DFT results

With r2SCAN, we obtain for the (100) facet of tetragonal LuNi2B2C (lutetium nickel borocarbide) (No. 139) (thickness t = 5.1 Å) a work function of 4.31 eV.
Calculations on the (001) facet of tetragonal C1 Hf2 N2 Zr1 (No. 139) (thickness t = 6.9 Å) with PBE yield a work function of 2.46 eV.
Calculations on the (101) facet of φ-AgIn2 (No. 140) (thickness t = 8.7 Å) with revPBE yield a work function of 3.82 eV.
With PBE, we obtain for the (001) facet of cubic Ni (nickel) (No. 225) (thickness t = 8.7 Å) a work function of 4.94 eV. Experiment gives the (001) surface of Ni (Fm-3m) a work function of 5.22 eV ((001) face).
Calculations on the (010) facet of orthorhombic Al1 As1 Ba2 (No. 38) (thickness t = 12.7 Å) with PBEsol yield a work function of 2.86 eV.
With r2SCAN, we obtain for the (110) surface of rock-salt ScS (Fm-3m) (9.1 Å film) a work function of 2.93 eV.
Calculations on the (11-20) facet of rhombohedral C1 Si6 Sn1 (No. 160) (thickness t = 11.2 Å) with LDA yield a work function of 4.31 eV.
Calculations on the (0001) surface of trigonal Te (P3121) (8.0 Å film) with HSE06+D3(BJ) yield a work function of 4.82 eV. As measured, Te (P3121) has a work function of 4.73 eV (approximate, photoelectric threshold).
With r2SCAN, we obtain for the (100) facet of tetragonal Li2 Sn5 (No. 127) (thickness t = 15.3 Å) a work function of 3.77 eV.
Calculations on the (001) facet of orthorhombic Co1 Ni2 Si6 (No. 71) (thickness t = 5.7 Å) with r2SCAN yield a work function of 5.17 eV.
With PBE, we obtain for the (11-20) facet of rhombohedral Bi1 Pt2 Sb1 Y2 (No. 160) (thickness t = 9.4 Å) a work function of 3.59 eV.
With rev-vdW-DF2, we obtain for a two-dimensional crystal of rhombohedral GeSb2Te4 (GST124) (No. 160) (2 ML) (remark: doubtful) a work function of 4.41 eV.
Calculations on a (100) thin film of B1 Ca1 Ge1 P1 (≈8-Å-thick layer with the outermost Ge substituted by Pb, indices in the ordered crystal's lattice basis) with HSEsol (remark: doubtful: this k-mesh is coarse for a metal) yield a work function of 3.71 eV.
With HSE06, we obtain for a (110) thin film of Ru2 Ta1 Ti1 (~9 Å thick) (remark: doubtful: this k-mesh is coarse for a metal) a work function of 4.67 eV.
Calculations on the (100) facet of MnP-type nickel monosilicide (No. 62) (thickness t = 10.4 Å) with PBE yield a work function of 4.84 eV. Experiment gives NiSi (Pnma) a work function of 4.84 eV.
With PBE, we obtain for the (100) facet of monoclinic NbAs2 (niobium diarsenide) (No. 12) (thickness t = 12.3 Å) a work function of 4.64 eV.